Relaxed structures from a DFT study of interstitial C in ZrO2 (P21/c)

They can include metastable forms and reference structures, such as a clean host or a free molecule. Learned potentials proposed many of the starting structures, and made any amorphous part.

A periodic cell (CO96Zr48, charge -4), relaxed in HSE06:
145
Lattice="-4.2917 -10.4497 -5.2508 4.2917 -10.4497 5.2508 -11.1685 5.2249 5.2802" pbc="T T T"
Zr -3.38 -10.23 -3.708
O -4.954 -9.12 -2.727
O -4.488 -6.569 -2.477
O -4.478 -11.752 -2.441
O -7.682 -9.542 -1.922
O -2.601 -4.271 -1.879
O -2.58 -14.745 -1.84
O -2.604 -9.545 -1.831
Zr -6.015 -5.389 -1.495
Zr -6.063 -10.711 -1.389
Zr -8.909 -8.119 -1.157
Zr -3.809 -13.304 -1.072
Zr -3.812 -8.057 -1.078
O -2.101 -17.372 -0.79
O -2.105 -12.146 -0.776
O -12.413 -6.945 -0.775
O -7.235 -6.923 -0.767
O -2.109 -6.941 -0.79
O -7.36 -12.045 -0.514
O -0.241 -14.419 -0.168
O -0.202 -9.212 -0.161
O -0.192 -19.614 -0.09
O -5.383 -14.412 -0.091
O -10.497 -9.176 -0.133
O -5.366 -9.167 -0.062
O -10.549 -3.967 -0.105
O -5.409 -3.96 -0.095
O -0.235 -3.927 -0.114
C -2.434 -1.053 -0.123
O -10.076 -6.497 0.124
O -4.94 -11.739 0.183
O -4.908 -6.498 0.157
O -2.967 -3.602 0.699
O -3.046 -13.974 0.791
O -8.166 -8.775 0.782
O -3.027 -8.752 0.792
O -13.346 -3.527 0.825
O -8.233 -3.508 0.813
Zr -1.339 -18.065 1.108
Zr -1.332 -12.829 1.111
Zr -11.637 -7.616 1.087
Zr -1.3 -7.645 1.117
Zr -11.662 -2.384 1.14
Zr -6.501 -2.414 1.112
Zr -6.517 -12.858 1.179
Zr -6.51 -7.564 1.152
Zr -1.365 -2.34 1.177
Zr -3.871 -0.084 1.325
Zr -4.237 -15.476 1.539
Zr 0.882 -15.426 1.523
Zr -9.39 -10.256 1.524
Zr -9.419 -5.002 1.531
Zr -4.24 -4.961 1.508
Zr 0.908 -4.983 1.526
Zr -4.261 -10.203 1.564
O -2.537 -16.589 1.846
O -2.607 -11.371 1.833
O -7.72 -0.905 1.84
O -7.721 -11.399 1.945
O -2.527 -6.157 1.862
O -12.831 -6.13 1.863
O -7.707 -6.079 1.85
O -0.705 -14.367 2.415
O -2.685 -1.353 2.379
O -5.8 -14.365 2.539
O -10.949 -9.098 2.478
O -5.852 -9.106 2.542
O -0.637 -9.102 2.479
O -10.978 -3.872 2.509
O -5.8 -3.887 2.523
O -5.829 1.351 2.522
O -0.613 -3.917 2.577
O -0.303 -11.74 2.704
O -10.505 -6.564 2.75
O -5.368 -1.37 2.737
O -5.315 -17.03 2.751
O -10.521 -11.781 2.774
O -5.386 -11.797 2.798
O -5.382 -6.554 2.79
O -0.178 -6.569 2.75
O -10.54 -1.313 2.781
O 1.807 -9.44 3.226
O -8.613 -14.789 3.448
O -3.473 -14.776 3.429
O -8.701 -9.669 3.435
O -3.502 -9.52 3.409
O -3.424 -4.268 3.394
O -8.63 0.914 3.426
O -8.684 -4.325 3.452
Zr -6.911 -15.927 3.727
Zr -1.796 -10.654 3.707
Zr -1.768 -5.471 3.736
Zr -6.88 -0.198 3.672
Zr -12.073 -10.684 3.752
Zr -6.939 -10.671 3.786
Zr -12.056 -5.448 3.76
Zr -12.116 -0.18 3.754
Zr -7.041 -5.471 3.884
Zr 0.756 -12.97 4.123
Zr -9.828 -8.102 4.107
Zr 0.492 -8.107 4.084
Zr -9.832 -13.301 4.166
Zr -4.683 -13.289 4.176
Zr -4.726 -8.024 4.19
O -7.984 -7.257 4.221
Zr -9.838 -2.782 4.172
Zr -4.657 -2.829 4.161
Zr -9.856 2.398 4.16
O -8.1 -1.705 4.439
O -8.129 -12.182 4.509
O -3.036 -12.144 4.463
O -2.973 -6.937 4.478
O -1.055 -9.182 5.057
O -6.192 -3.915 5.134
O -6.241 -9.198 5.181
O -0.763 -11.76 5.341
O -10.941 -11.728 5.413
O -5.812 -11.727 5.417
O -10.899 -6.553 5.371
O -5.742 -6.526 5.418
O -0.616 -6.507 5.372
O -5.798 -1.262 5.386
O -10.967 -1.232 5.401
O -10.87 3.909 5.437
O -8.145 -5.582 5.94
O -9.082 -8.773 5.988
O -3.886 -8.759 6.043
O 1.296 -8.767 5.98
O -9.05 1.706 6.048
O -3.881 -3.582 6.061
O -9.176 -3.289 6.08
Zr -2.15 -7.679 6.361
Zr -7.502 -7.515 6.381
Zr -7.365 -2.383 6.36
Zr -9.978 -5.114 6.725
Zr -5.126 -10.197 6.804
Zr -5.138 -5.027 6.811
O -8.575 -11.35 7.122
O -3.384 -6.17 7.12
O -8.532 -0.849 7.099
O -6.682 -9.079 7.797
O -6.613 -3.819 7.763
O -8.935 -6.838 7.853
O -6.269 -6.529 8.039
Zr -7.855 -5.496 9.147

A periodic cell (CO96Zr48, charge -3, net moment 1 μB), relaxed in HSE06:
145
Lattice="-4.2917 -10.4497 -5.2508 4.2917 -10.4497 5.2508 -11.1685 5.2249 5.2802" pbc="T T T"
Zr -3.394 -10.239 -3.746
O -4.956 -9.117 -2.739
O -4.497 -11.78 -2.458
O -4.497 -6.583 -2.491
O -2.623 -14.777 -1.821
O -2.623 -9.563 -1.833
O -7.761 -9.514 -1.801
O -2.613 -4.349 -1.835
Zr -6.071 -10.67 -1.469
Zr -6.016 -5.408 -1.515
Zr -3.818 -13.29 -1.073
Zr -3.803 -8.065 -1.091
Zr -8.954 -8.035 -1.074
O -2.098 -17.423 -0.818
O -2.109 -12.16 -0.786
O -12.381 -6.961 -0.77
O -2.1 -6.963 -0.796
O -7.251 -6.894 -0.757
O -7.277 -12.157 -0.733
O -0.26 -14.437 -0.154
O -5.335 -3.916 -0.154
O -0.22 -19.654 -0.112
O -5.381 -14.416 -0.104
O -10.518 -9.174 -0.116
O -5.381 -9.162 -0.097
O -0.237 -9.213 -0.15
O -10.524 -3.958 -0.109
O -0.238 -3.945 -0.106
O -10.066 -6.482 0.146
O -4.918 -6.472 0.138
O -4.946 -11.726 0.154
O -3.05 -13.963 0.802
O -8.203 -8.709 0.825
O -3.053 -8.736 0.802
O -13.344 -3.528 0.822
O -8.191 -3.508 0.818
O -3.002 -3.512 0.764
Zr -1.337 -18.1 1.092
Zr -6.528 -12.873 1.127
Zr -1.336 -12.827 1.11
Zr -11.637 -7.605 1.115
Zr -6.498 -7.566 1.146
Zr -1.313 -7.649 1.115
Zr -11.64 -2.396 1.129
Zr -6.455 -2.389 1.091
Zr -1.324 -2.344 1.163
Zr -4.235 -15.466 1.54
Zr 0.903 -15.469 1.505
Zr 1.124 -10.352 1.478
Zr -9.401 -10.244 1.528
Zr -4.263 -10.221 1.545
Zr -4.23 -4.965 1.51
Zr 0.899 -4.99 1.528
Zr -4.24 0.22 1.544
Zr -9.392 -4.998 1.552
O -2.524 -16.581 1.833
O -7.688 -11.36 1.841
O -2.585 -11.358 1.826
O -2.52 -6.13 1.836
O -7.673 -0.896 1.841
O -12.833 -6.121 1.856
O -7.694 -6.084 1.88
O -2.578 -0.927 1.985
O -5.797 -14.342 2.522
O -0.632 -14.333 2.451
O -10.965 -9.098 2.506
O -5.839 -9.1 2.519
O -0.719 -9.067 2.543
O -10.97 -3.884 2.514
O -5.787 -3.865 2.501
O -0.644 -3.882 2.54
O -5.795 1.349 2.513
O -0.309 -11.77 2.745
O -0.179 -6.553 2.748
O -5.35 -17.013 2.759
O -10.515 -11.757 2.775
O -5.376 -11.8 2.782
O -10.507 -6.569 2.759
O -5.368 -6.555 2.767
O -10.511 -1.343 2.776
O -5.347 -1.333 2.765
O -8.63 -14.788 3.443
O -3.459 -14.77 3.423
O -8.664 -9.637 3.404
O -3.508 -9.56 3.42
O 1.648 -9.583 3.383
O -3.445 -4.306 3.403
O -8.618 0.89 3.442
O -8.683 -4.351 3.501
Zr -6.947 -15.893 3.722
Zr -12.086 -10.687 3.749
Zr -1.777 -10.645 3.719
Zr -1.767 -5.461 3.725
Zr -6.916 -0.226 3.733
Zr -6.926 -10.674 3.755
Zr -12.067 -5.451 3.754
Zr -12.075 -0.217 3.754
Zr -7.011 -5.486 3.887
Zr 0.67 -13.149 4.072
Zr -9.847 -8.12 4.131
Zr 0.458 -8.089 4.12
Zr -9.834 -13.291 4.191
Zr -4.668 -13.283 4.174
Zr -4.709 -8.044 4.163
Zr -4.673 -2.85 4.161
Zr -9.854 -2.811 4.195
Zr -9.836 2.381 4.194
O -8.038 -7.178 4.32
O -8.106 -12.176 4.488
O -2.974 -12.159 4.471
O -2.946 -6.957 4.455
O -8.104 -1.731 4.451
O 2.131 -11.934 4.772
O -1.088 -9.173 5.144
O -6.217 -3.907 5.131
O -6.217 -9.223 5.15
O -10.946 -11.743 5.407
O -5.78 -11.738 5.411
O -0.631 -11.69 5.384
O -10.913 -6.567 5.372
O -5.686 -6.556 5.361
O -0.623 -6.498 5.378
O -5.802 -1.266 5.39
O -10.97 -1.234 5.391
O -10.882 3.898 5.456
O -9.057 -8.876 5.95
O 1.25 -8.76 6.031
O -3.891 -8.749 6.055
O -3.922 -3.549 6.056
O -9.239 -3.242 6.137
O -9.05 1.711 6.084
Zr -7.459 -7.581 6.372
Zr -2.212 -7.606 6.36
Zr -7.392 -2.393 6.376
C -7.946 -5.432 6.455
Zr -5.108 -10.214 6.797
Zr -5.236 -5.052 6.795
O -8.558 -11.382 7.127
O -3.407 -6.125 7.093
O -8.524 -0.832 7.087
O -8.989 -6.957 7.711
O -6.666 -9.126 7.801
O -6.61 -3.764 7.847
O -6.119 -6.602 8.08
Zr -7.819 -5.485 8.821

A periodic cell (CO96Zr48, charge -2), relaxed in HSE06:
145
Lattice="-4.2917 -10.4497 -5.2508 4.2917 -10.4497 5.2508 -11.1685 5.2249 5.2802" pbc="T T T"
Zr -3.378 -10.227 -3.719
O -4.963 -9.103 -2.744
O -4.512 -11.793 -2.49
O -4.482 -6.563 -2.504
O -2.617 -14.775 -1.849
O -7.798 -9.613 -1.816
O -2.636 -9.542 -1.824
O -2.623 -4.323 -1.823
Zr -6.08 -10.672 -1.513
Zr -6.05 -5.452 -1.535
Zr -3.815 -13.285 -1.102
Zr -3.826 -8.058 -1.092
Zr -8.954 -7.991 -1.1
O -7.061 -7.1 -0.874
O -2.1 -17.393 -0.804
O -7.249 -12.184 -0.773
O -2.124 -12.151 -0.768
O -12.544 -6.89 -0.773
O -2.103 -6.947 -0.79
O -9.162 -5.694 -0.475
O -0.237 -19.625 -0.13
O -5.378 -14.409 -0.118
O -0.231 -14.396 -0.138
O -10.528 -9.243 -0.114
O -5.347 -9.214 -0.104
O -0.229 -9.178 -0.109
O -5.384 -3.96 -0.116
O -0.264 -3.958 -0.124
O -4.927 -11.738 0.149
C -10.094 -6.501 0.138
O -4.882 -6.487 0.153
O -3.033 -13.978 0.751
O -8.157 -8.753 0.785
O -3.042 -8.74 0.806
O -13.388 -3.48 0.836
O -3.06 -3.503 0.804
O -8.218 -3.446 0.825
Zr -11.619 -7.561 1.039
Zr -1.336 -18.066 1.098
Zr -6.489 -12.845 1.128
Zr -1.346 -12.845 1.11
Zr -6.476 -7.629 1.103
Zr -1.336 -7.617 1.1
Zr -11.637 -2.387 1.129
Zr -6.509 -2.383 1.117
Zr -1.344 -2.388 1.105
Zr -4.238 -15.455 1.518
Zr 0.914 -15.449 1.518
Zr -9.398 -10.204 1.525
Zr -4.243 -10.239 1.541
Zr 0.898 -10.226 1.532
Zr -4.249 -5.001 1.539
Zr 0.915 -4.994 1.508
Zr -4.252 0.226 1.549
Zr -9.411 -5.012 1.566
O -2.524 -16.568 1.818
O -2.526 -6.114 1.834
O -7.684 -0.877 1.848
O -2.539 -0.9 1.836
O -7.689 -11.358 1.857
O -2.54 -11.359 1.855
O -12.88 -6.125 1.895
O -7.66 -6.137 1.858
O -5.776 -14.344 2.514
O -0.636 -14.33 2.495
O -10.949 -9.103 2.516
O -5.8 -9.111 2.512
O -0.663 -9.106 2.51
O -5.811 -3.885 2.519
O -0.658 -3.883 2.504
O -5.821 1.333 2.509
O -5.358 -17.066 2.608
O -10.982 -3.863 2.561
O -0.202 -6.577 2.734
O -10.512 -11.792 2.769
O -5.363 -11.808 2.781
O -0.216 -11.793 2.773
O -5.337 -6.569 2.772
O -5.361 -1.355 2.769
O -10.508 -1.337 2.775
O -10.541 -6.547 2.861
O -3.366 -14.685 3.335
O -8.642 -14.749 3.435
O 1.664 -9.558 3.426
O -8.619 -9.523 3.415
O -3.478 -9.549 3.427
O -3.475 -4.329 3.43
O -8.637 0.897 3.433
O -8.617 -4.322 3.47
Zr -12.069 -10.662 3.737
Zr -6.928 -10.674 3.749
Zr -1.778 -10.679 3.749
Zr -6.92 -5.453 3.745
Zr -1.761 -5.448 3.721
Zr -6.913 -0.218 3.748
Zr -6.883 -15.896 3.762
Zr -12.089 -5.449 3.764
Zr -12.083 -0.223 3.751
Zr -9.825 -13.282 4.177
Zr -4.681 -13.339 4.19
Zr 0.47 -13.285 4.16
Zr -9.843 -8.054 4.159
Zr -4.681 -8.059 4.164
Zr 0.475 -8.052 4.151
Zr -9.829 -2.838 4.177
Zr -4.678 -2.841 4.174
Zr -9.842 2.386 4.177
O 2.173 -12.164 4.461
O -8.162 -12.108 4.502
O -2.981 -12.145 4.483
O -8.127 -6.93 4.489
O -2.968 -6.934 4.461
O -8.116 -1.716 4.484
O -6.255 -9.158 5.137
O -1.09 -9.177 5.133
O -6.367 -14.246 5.156
O -6.235 -3.962 5.152
O -0.622 -6.488 5.326
O -10.956 -11.703 5.4
O -5.798 -11.675 5.397
O -0.641 -11.717 5.391
O -10.964 -6.495 5.441
O -5.792 -6.495 5.395
O -10.94 -1.269 5.395
O -5.774 -1.299 5.4
O -10.975 3.962 5.41
O -3.92 -8.736 6.047
O -9.085 1.69 6.044
O -9.069 -8.73 6.063
O 1.236 -8.726 6.053
O -9.072 -3.506 6.08
O -3.899 -3.525 6.06
Zr -2.198 -7.615 6.344
Zr -7.361 -7.609 6.37
Zr -7.349 -2.392 6.376
Zr -5.11 -10.22 6.794
Zr -5.097 -5.009 6.817
O -8.559 -11.323 7.124
O -8.571 -6.124 7.115
O -3.425 -6.148 7.11
O -8.549 -0.901 7.107
O -6.683 -9.108 7.767
O -6.689 -3.883 7.777
O -6.253 -6.566 8.016
Zr -7.791 -5.446 9.006

A periodic cell (CO96Zr48), relaxed in HSE06:
145
Lattice="-4.2917 -10.4497 -5.2508 4.2917 -10.4497 5.2508 -11.1685 5.2249 5.2802" pbc="T T T"
Zr -3.395 -10.231 -3.721
O -4.958 -9.118 -2.739
O -4.498 -11.789 -2.493
O -4.518 -6.588 -2.498
O -7.756 -9.535 -1.859
O -2.643 -4.357 -1.852
O -2.623 -14.784 -1.825
O -2.635 -9.581 -1.818
Zr -6.066 -10.673 -1.511
Zr -6.089 -5.436 -1.512
Zr -3.821 -13.286 -1.087
Zr -8.961 -8.061 -1.105
Zr -3.821 -8.068 -1.095
O -2.078 -6.952 -0.884
O -2.146 -17.398 -0.804
O -2.093 -12.175 -0.803
O -12.389 -6.97 -0.782
O -7.267 -6.92 -0.777
O -7.276 -12.134 -0.743
O -0.224 -19.673 -0.112
O -5.385 -14.402 -0.11
O -0.194 -14.391 -0.128
O -10.534 -9.172 -0.113
O -5.383 -9.184 -0.112
O -0.223 -9.187 -0.137
O -10.525 -3.96 -0.087
O -5.383 -3.963 -0.109
O -0.229 -3.965 -0.123
O -4.932 -11.718 0.141
O -10.078 -6.492 0.142
O -4.929 -6.502 0.134
O -8.176 -8.758 0.731
O -3.05 -13.956 0.793
O -3.051 -8.719 0.786
O -8.198 -3.514 0.799
O -3.048 -3.521 0.786
O -13.4 -3.416 0.9
Zr -1.391 -18.102 1.104
Zr -1.344 -12.831 1.111
Zr -11.647 -7.617 1.116
Zr -6.488 -7.629 1.117
Zr -1.343 -7.617 1.085
Zr -11.587 -2.464 1.08
Zr -6.493 -2.398 1.111
Zr -1.349 -2.391 1.11
Zr -6.506 -12.788 1.166
Zr 0.78 -15.541 1.51
Zr -4.258 -15.441 1.53
Zr -9.4 -10.197 1.519
Zr 0.924 -10.234 1.525
Zr -9.372 -5.009 1.539
Zr -4.251 -5.007 1.535
Zr 0.909 -5.011 1.538
Zr -4.258 0.206 1.529
Zr -4.27 -10.231 1.556
O -2.545 -16.57 1.837
O -2.531 -11.34 1.835
O -12.827 -6.095 1.835
O -2.532 -6.117 1.819
O -7.726 -11.321 1.897
O -7.697 -6.152 1.876
O -7.687 -0.906 1.856
O -2.547 -0.919 1.855
O -5.83 -14.323 2.526
O -0.719 -14.298 2.516
O -10.985 -9.107 2.519
O -5.792 -9.083 2.517
O -0.647 -9.101 2.483
O -10.954 -3.905 2.514
O -5.813 -3.881 2.517
O -0.654 -3.879 2.507
O -5.806 1.338 2.51
O -0.213 -6.565 2.742
O -5.353 -17.013 2.755
O -10.493 -11.774 2.795
O -5.351 -11.776 2.77
O -0.192 -11.785 2.753
O -10.512 -6.578 2.775
O -5.355 -6.551 2.768
O -10.562 -1.36 2.776
O -5.356 -1.347 2.766
O -8.586 -9.333 3.281
O -3.5 -14.766 3.423
O 1.681 -9.56 3.406
O -3.452 -9.541 3.415
O -8.626 -4.317 3.427
O -3.474 -4.315 3.428
O -8.63 0.881 3.448
O -8.678 -14.856 3.492
Zr -6.919 -15.901 3.741
Zr -1.763 -10.678 3.728
Zr -1.764 -5.438 3.733
Zr -6.924 -0.228 3.745
Zr -12.081 -10.684 3.76
Zr -12.09 -5.444 3.753
Zr -6.921 -5.44 3.752
Zr -12.061 -0.168 3.767
Zr -7.083 -10.614 3.866
Zr 0.475 -13.302 4.146
Zr -4.691 -13.245 4.146
Zr -4.646 -8.06 4.141
Zr 0.463 -8.064 4.134
Zr -9.849 -8.019 4.139
Zr -9.831 -13.28 4.184
Zr -9.834 -2.832 4.171
Zr -4.671 -2.828 4.173
Zr -9.813 2.39 4.187
O -8 -12.412 4.375
O -2.965 -12.161 4.467
O 2.187 -12.172 4.469
O -8.134 -6.898 4.549
O -2.947 -6.929 4.469
O -8.131 -1.712 4.486
O -1.095 -9.187 5.124
O -6.239 -3.938 5.148
O -6.158 -9.108 5.157
O -11.048 -11.8 5.394
O -5.772 -11.711 5.423
O -0.637 -11.732 5.381
O -10.925 -6.507 5.41
O -5.746 -6.452 5.394
O -0.624 -6.494 5.377
O -10.944 -1.266 5.405
O -5.801 -1.263 5.391
O -10.938 3.932 5.41
C -8.589 -10.259 5.637
O 1.226 -8.769 6.018
O -8.832 -8.893 6.085
O -3.874 -8.736 6.064
O -9.054 -3.521 6.061
O -3.916 -3.48 6.087
O -9.069 1.716 6.075
Zr -7.229 -7.551 6.393
Zr -2.187 -7.612 6.359
Zr -7.349 -2.389 6.375
Zr -5.089 -10.22 6.79
Zr -5.08 -4.974 6.813
O -8.403 -11.096 6.895
O -8.552 -6.173 7.132
O -3.38 -6.107 7.098
O -8.547 -0.902 7.12
O -6.634 -9.08 7.798
O -6.671 -3.867 7.782
O -6.195 -6.551 8.031
Zr -7.786 -5.459 9.014

A periodic cell (CO96Zr48, charge +2), relaxed in HSE06:
145
Lattice="-4.2917 -10.4497 -5.2508 4.2917 -10.4497 5.2508 -11.1685 5.2249 5.2802" pbc="T T T"
Zr -3.33 -10.261 -3.79
O -4.967 -9.121 -2.745
O -4.501 -11.795 -2.507
O -4.491 -6.571 -2.498
O -2.613 -14.739 -1.871
O -7.771 -9.585 -1.812
O -2.615 -9.581 -1.846
O -2.64 -4.338 -1.826
Zr -6.036 -10.673 -1.523
Zr -6.058 -5.45 -1.503
Zr -3.813 -13.252 -1.114
Zr -8.926 -8.115 -1.074
Zr -3.813 -8.091 -1.124
O -2.108 -17.379 -0.781
O -7.258 -12.183 -0.762
O -2.096 -12.151 -0.77
O -7.258 -6.953 -0.779
O -2.103 -6.969 -0.81
O -12.612 -6.54 -0.691
C -13.261 -5.417 -0.49
O -0.254 -19.63 -0.134
O -5.36 -14.388 -0.129
O -0.223 -14.404 -0.113
O -10.557 -9.17 -0.091
O -5.384 -9.18 -0.114
O -0.205 -9.176 -0.122
O -10.499 -3.969 -0.126
O -5.411 -3.954 -0.105
O -0.255 -4.003 -0.135
O -4.919 -11.713 0.121
O -10.142 -6.532 0.08
O -4.929 -6.495 0.132
O -3.017 -13.955 0.773
O -8.211 -8.736 0.822
O -3.041 -8.749 0.779
O -8.206 -3.485 0.821
O -3.078 -3.525 0.79
O -13.445 -3.314 0.94
Zr -1.347 -18.1 1.13
Zr -6.487 -12.829 1.093
Zr -1.321 -12.819 1.106
Zr -6.478 -7.62 1.112
Zr -1.343 -7.618 1.1
Zr -11.652 -2.381 1.131
Zr -6.488 -2.385 1.135
Zr -1.394 -2.398 1.129
Zr -11.611 -7.669 1.206
Zr -4.162 -15.443 1.47
Zr 0.894 -15.435 1.548
Zr -4.235 -10.226 1.527
Zr 0.917 -10.214 1.519
Zr -9.392 -4.993 1.548
Zr -4.256 -5.013 1.538
Zr 0.905 -5.012 1.516
Zr -4.255 0.218 1.537
Zr -9.385 -10.242 1.559
O -2.503 -16.561 1.831
O -7.678 -11.334 1.841
O -7.695 -6.118 1.835
O -2.542 -6.13 1.846
O -2.538 -11.355 1.856
O -12.824 -6.192 1.911
O -7.703 -0.883 1.87
O -2.561 -0.911 1.858
O -5.791 -14.355 2.492
O -0.673 -14.321 2.52
O -10.965 -9.091 2.546
O -5.812 -9.122 2.518
O -0.648 -9.098 2.505
O -10.968 -3.881 2.507
O -5.814 -3.883 2.526
O -0.659 -3.887 2.491
O -5.811 1.342 2.522
O -5.246 -17.058 2.718
O -0.194 -6.555 2.742
O -5.356 -11.81 2.75
O -0.197 -11.777 2.75
O -10.538 -11.75 2.795
O -10.482 -6.571 2.765
O -5.37 -6.577 2.761
O -10.509 -1.338 2.771
O -5.373 -1.347 2.784
O -3.506 -14.796 3.429
O -3.468 -9.537 3.415
O 1.691 -9.528 3.408
O -8.636 -4.321 3.422
O -3.487 -4.323 3.443
O -8.612 1.001 3.419
O -8.645 -9.585 3.467
Zr -6.587 -15.873 3.637
Zr -6.911 -10.672 3.736
Zr -1.757 -10.658 3.727
Zr -6.932 -5.44 3.721
Zr -1.766 -5.432 3.724
Zr -12.115 -0.259 3.74
Zr -6.934 -0.211 3.749
O -8.68 -15.002 3.837
Zr -12.119 -10.646 3.765
Zr -12.075 -5.441 3.764
Zr 0.479 -8.043 4.15
Zr 0.448 -13.286 4.159
Zr -4.63 -13.242 4.177
Zr -9.82 -8.055 4.193
Zr -4.669 -8.068 4.152
Zr -9.827 -2.822 4.178
Zr -4.679 -2.832 4.176
Zr -9.978 2.306 4.165
Zr -9.918 -13.134 4.263
O -8.09 -12.257 4.41
O 2.142 -12.16 4.453
O -2.958 -12.144 4.488
O -8.105 -6.947 4.478
O -2.983 -6.91 4.497
O -8.122 -1.691 4.498
O -6.241 -9.168 5.149
O -1.095 -9.162 5.134
O -6.236 -3.967 5.148
O -10.954 -11.712 5.403
O -5.795 -11.7 5.381
O -0.643 -11.711 5.392
O -10.924 -6.488 5.402
O -5.782 -6.487 5.391
O -0.632 -6.482 5.361
O -10.943 -1.282 5.401
O -5.784 -1.273 5.413
O -11.043 3.865 5.401
O -3.904 -8.731 6.043
O -9.048 1.736 5.996
O -9.082 -8.699 6.091
O 1.228 -8.731 6.057
O -9.032 -3.511 6.064
O -3.915 -3.539 6.152
Zr -2.193 -7.63 6.332
Zr -7.372 -7.62 6.367
Zr -7.344 -2.385 6.384
Zr -5.133 -5.066 6.729
Zr -5.107 -10.217 6.79
O -8.519 -11.278 7.065
O -8.517 -6.09 7.107
O -8.552 -0.888 7.112
O -3.364 -6.11 7.198
O -6.697 -9.113 7.784
O -6.509 -3.862 7.802
O -6.201 -6.576 8.035
Zr -7.821 -5.458 9.019

A periodic cell (CO96Zr48, charge +4), relaxed in HSE06:
145
Lattice="-4.2917 -10.4497 -5.2508 4.2917 -10.4497 5.2508 -11.1685 5.2249 5.2802" pbc="T T T"
Zr -3.399 -10.23 -3.738
O -4.948 -9.113 -2.741
O -4.499 -11.792 -2.49
O -4.508 -6.582 -2.502
O -2.591 -9.537 -1.878
O -2.6 -14.696 -1.772
O -7.759 -9.523 -1.83
O -2.622 -4.338 -1.834
Zr -6.09 -10.667 -1.525
Zr -5.926 -5.493 -1.507
Zr -3.844 -13.225 -1.163
Zr -8.977 -8.058 -1.073
Zr -3.789 -8.109 -1.095
O -7.228 -12.182 -0.762
O -2.127 -6.957 -0.758
O -7.309 -6.778 -0.762
O -2.153 -17.327 -0.737
O -12.446 -6.91 -0.738
O -2.085 -12.096 -0.616
O -0.169 -14.355 -0.191
O -5.378 -3.967 -0.167
O -0.253 -19.598 -0.121
O -5.264 -14.447 -0.106
O -10.521 -9.174 -0.117
O -5.409 -9.177 -0.109
O -0.21 -9.167 -0.109
O -10.578 -3.93 -0.06
O -0.236 -3.95 -0.114
O -10.096 -6.483 0.125
O -4.911 -6.514 0.108
O -4.893 -11.749 0.167
O -3.009 -8.904 0.75
O -8.137 -3.637 0.656
O -8.184 -8.728 0.77
O -13.371 -3.536 0.798
O -3.049 -3.52 0.763
Zr -0.925 -12.83 0.926
O -3.022 -13.975 0.966
Zr -1.354 -18.062 1.093
Zr -6.515 -12.868 1.132
Zr -11.659 -7.624 1.118
Zr -6.525 -7.557 1.102
Zr -1.342 -7.644 1.111
Zr -6.503 -2.379 1.13
Zr -1.353 -2.395 1.085
Zr -11.708 -2.419 1.177
Zr -4.414 -15.697 1.497
Zr 0.975 -15.467 1.505
Zr -9.398 -10.233 1.501
Zr -4.402 -10.178 1.507
Zr 0.966 -10.159 1.541
Zr -9.403 -5.014 1.547
Zr -4.237 -5.002 1.525
Zr 0.899 -5.003 1.538
Zr -4.239 0.219 1.553
O -7.689 -11.371 1.844
O -2.561 -6.166 1.849
O -2.599 -16.501 1.916
O -12.884 -6.176 1.916
O -7.723 -6.145 1.889
O -2.541 -0.901 1.856
O -7.765 -1.003 1.96
C -3.033 -13.392 2.108
O -2.735 -12.158 2.125
O -0.602 -14.316 2.439
O -10.938 -9.113 2.493
O -5.829 -9.088 2.493
O -0.671 -9.119 2.526
O -10.968 -3.896 2.542
O -5.793 -3.887 2.503
O -0.657 -3.87 2.509
O -5.812 1.341 2.515
O -5.723 -14.377 2.567
O -0.267 -11.732 2.674
O -10.509 -6.561 2.739
O -5.363 -6.566 2.741
O -5.359 -17.018 2.763
O -10.506 -11.785 2.762
O -5.394 -11.775 2.793
O -0.216 -6.565 2.773
O -10.538 -1.345 2.81
O -5.357 -1.335 2.757
O -3.259 -14.127 3.121
O -3.445 -9.623 3.289
O -8.615 -14.744 3.414
O -8.601 -9.539 3.376
O 1.7 -9.512 3.412
O -8.596 -4.265 3.391
O -3.456 -4.316 3.394
O -8.603 0.954 3.397
Zr -12.075 -10.671 3.73
Zr -1.801 -5.472 3.707
Zr -12.06 -5.408 3.717
Zr -6.9 -5.424 3.739
Zr -6.965 -15.891 3.768
Zr -6.974 -10.673 3.757
Zr -1.753 -10.65 3.843
Zr -12.083 -0.23 3.8
Zr -6.93 -0.231 3.752
Zr 0.502 -13.281 4.141
Zr -4.691 -8.081 4.136
Zr 0.487 -8.062 4.149
Zr -9.722 -8.037 4.072
Zr -9.843 -13.281 4.164
Zr -9.811 -2.817 4.188
Zr -4.665 -2.837 4.155
Zr -9.839 2.387 4.181
Zr -4.824 -13.136 4.343
O -8.148 -12.143 4.515
O 2.163 -12.141 4.46
O -2.996 -6.978 4.46
O -8.07 -6.931 4.473
O -8.147 -1.652 4.557
O -3.084 -11.977 4.663
O -6.245 -9.197 5.136
O -1.087 -9.221 5.148
O -6.218 -3.949 5.148
O -10.769 -6.43 5.325
O -10.966 -11.691 5.397
O -5.843 -11.732 5.45
O -0.64 -11.749 5.377
O -0.714 -6.573 5.376
O -5.756 -6.516 5.385
O -10.965 -1.265 5.439
O -5.769 -1.277 5.381
O -10.963 3.964 5.4
O -3.895 -8.844 5.977
O -9.063 -8.723 6.036
O -3.861 -3.565 6.029
O 1.226 -8.71 6.056
O -9.027 -3.499 6.059
O -9.06 1.681 6.058
Zr -2.293 -7.689 6.368
Zr -7.338 -7.61 6.377
Zr -7.334 -2.373 6.384
Zr -5.129 -10.239 6.845
Zr -5.111 -5.015 6.789
O -3.398 -6.157 7.122
O -8.549 -6.129 7.126
O -8.57 -11.374 7.157
O -8.576 -0.909 7.171
O -6.681 -9.115 7.785
O -6.661 -3.886 7.778
O -6.211 -6.567 8.019
Zr -7.766 -5.444 9.002
